First-principles data

## Cu (space group Fm-3m), H hopping between interstitial positions, at the highest-energy saddle point for 3D diffusion, H coordinated by 3 Cu
r2SCAN results
Bader charge of H: -0.24 e
Bader volume of H: 3.1 Å³

## La on Mo's site in a stack of amorphous Al2O3 between Mo(110) electrodes, 0.8 Å from the terminating plane of the electrode at interface 1, local bonding 3 Al + 10 Mo, density per area 8.9×10¹³ cm⁻²
PBEsol results
remark: one site in one model; includes a wider rearrangement of the stack; not checked against measurements
formation energy at the electrode's Fermi level (against double hcp La and bcc Mo): 0.05 eV

## the aqueous cleavage of the Si-O bond of Si(OSiH3)F2-OSiH3 (a cluster model of SiO2) by OH⁻, 3 further explicit waters, etchant at 1 mol/L, associative path
r2SCAN-D4/SMD//B3LYP-D4 results
remark: this method missed its lab check
Gibbs energy of the reactant complex relative to the separated reactants (25 °C): 30.0 kJ/mol
Gibbs energy of the first transition state relative to the separated reactants (Si-O forms and H transfer, 25 °C): 28.7 kJ/mol
Gibbs energy of the intermediate relative to the separated reactants (adduct, 25 °C): -53.6 kJ/mol
Gibbs energy of the second transition state relative to the separated reactants (Si-O breaks, 25 °C): 3.3 kJ/mol
Gibbs energy of the product complex relative to the separated reactants (25 °C): -42.3 kJ/mol

## Ta5P3 (space group Pnma)
optB88-vdW//rev-vdW-DF2 results
remark: not checked against measurements
harmonic enthalpy of formation at 298 K (from solid Ta and black phosphorus): -0.718 eV/atom

## SiCl2I2 adsorbed on the Si-terminated (112) surface of tetragonal WSi2
rev-vdW-DF2 results
remark: an adsorbate has partly split
zero-point energy change on adsorption: -0.03 eV
net Bader charge on the adsorbate: -0.93 e
work function change on adsorption (one adsorbate per 1.24 nm²): 0.25 eV
highest harmonic wavenumber of the adsorbate: 448 cm-1

## gas-phase reaction Ni(Me-amd)2 → Ni(Me-amd)(CH3) + CH3NCNCH3, Me-amd: N,N'-dimethylacetamidinate
transition-state theory on ωB97M-V//PBE0-D3(BJ) with Lindemann falloff results
remark: this method missed its lab check on main-group rates; the saddle lies below the separated products; unsure, as CCSD(T) disagrees; a ground state's spin is unsure; a bond opens before this saddle, over an unknown barrier; the products need a change of spin
log10 of an upper bound on the rate constant in s⁻¹ (300 °C, in 100 Pa of N2): -7.0

## gas-phase reaction Ru(C2H5)Cp(CO)2 + SiH(NH2)3 → RuH(C2H5)(CO)2 + Si(NH2)3(cyclo[CHCHCHCHCH]), second reactant: a molecular model of a hydride on nitride; surface modeled: silicon nitride
PW6B95-D3(BJ)//ωB97X-D3(BJ) results
remark: not checked against measurements; the saddle lies below the separated products; another of the model's groups binds in the highest saddle, which may lie too low
activation enthalpy at 298 K (from separated reactants, singlet path): 151.3 kJ/mol

## bare W(110), O atom (bonded to H and C, and to W of the surface) of intact adsorbed EtCOOH, coverage 0.88 per nm²
PBEsol ΔSCF on r2SCAN+rVV10 geometries results
remark: not checked against measurements
core-level O 1s binding-energy shift (relative to O bonded to H and C in gaseous EtCOOH, after adding the adsorbate-free surface's work function): -1.71 eV

## Cu2O(100) with 5.6 bridging OH/nm² (model of native copper oxide), reaction RuCp2 → C10H9Ru* + H* (by C-H scission; RuCp2 = bis(cyclopentadienyl)ruthenium), 1.43 nm² supercell, gas pressure 10 Pa
transition-state theory on r2SCAN+rVV10 results
remark: this method missed its lab check on sticking probabilities; a by-product's leaving isn't counted; a higher saddle may lie on the way; the product can fall back, so it assumes a further step that takes 1 s
log10 of the net rate per site in s⁻¹, ignoring competing reactions (150 °C): -7.7
log10 of the net rate per site in s⁻¹, ignoring competing reactions (250 °C): -6.1
log10 of the net rate per site in s⁻¹, ignoring competing reactions (350 °C): -5.3
log10 of the net rate per site in s⁻¹, ignoring competing reactions (450 °C): -6.0

## the third intermediate in the aqueous cleavage of the Si-O bond of SiF3-OSi(OH)3 (a cluster model of SiO2) by H2SO4, 3 further explicit waters, etchant at 1 mol/L, its parts already together, associative path; at this point: adduct
B3LYP-D4/C-PCM results
Si-O distance (bond to the leaving group): 1.968 Å

## InGaZnO4 in a low-density amorphous state at 4.75 g/cm³, In atom (neighbours O at 2.09, 2.09, 2.12, 2.13 and 2.23 Å; nearest metal Ga at 2.98 Å; 2.83 Å from the defect) at interstitial H (charge 0; as H on metal; nearest metals Zn at 1.7 Å, In at 2.6 Å, In at 2.8 Å, In at 3.0 Å and Ga at 3.2 Å)
r2SCAN results
remark: a learned potential made the glass; the structure isn't a minimum in HSE06; this form is never the stable one in HSE06
net s spin on the atom (in its PAW sphere): -0.002 electrons
net p spin on the atom (in its PAW sphere): -0.002 electrons
net d spin on the atom (in its PAW sphere): 0.000 electrons

## aqueous [CuF2(H2O)4] complex, octahedral, S = 1/2
B3LYP-D4/C-PCM with no outer waters results
O-H bond length of the most positive H: 0.971 Å
zero-point energy: 257.3 kJ/mol
coordination number of Cu: 6

## amorphous In-Ga mixed oxide with a molar In-to-Ga ratio of 3:1, O atom (bonded to 2 In and 1 Ga; to 3 In and 1 Ga without the defect; 3.71 Å from the defect) at interstitial H (charge -1; as a hydroxyl; nearest metals In at 2.5 Å, In at 2.7 Å, In at 2.7 Å, In at 2.7 Å and In at 2.8 Å)
LAK on r2SCAN geometries results
remark: such values missed their lab check; a learned potential made the glass; it may ionize in a larger cell; metals trap two of the electrons, and in HSE06 such forms are almost never as stable as charge +1
quadrupole coupling C_Q of ¹⁷O: 2.90 MHz

## neutral Zn atom interacting with a neutral Hf atom in vacuum, lowest state found, head-on (180° c.m. scattering), c.m. energies
scalar-relativistic r2SCAN results
remark: not checked against measurements
distance of closest approach (at 300 eV): 0.865 Å
distance of closest approach (at 1000 eV): 0.651 Å
distance of closest approach (at 3000 eV): 0.4763 Å

## Si dangling bond (backed by two N and one O) with added H near the interface of Si4O5N2 on Si(001), d_int = 4.1 Å (in a-Si4O5N2, from interface #1)
HSE06 results
remark: one site in one model; shallow levels aren't counted; a lower structure may be missing
stable charge across the gap of Si: 0.00 e

## 2×1-reconstructed Si(100) with both atoms of each dimer terminated by one H apiece, reaction BCl3 → BCl2* + Cl*, 1.18 nm² surface unit cell
HSE06-D3(BJ)//r2SCAN+rVV10 results
remark: not checked against measurements
reaction energy (from the separated reactants to the adsorbed products, with the surface annealed): -0.30 eV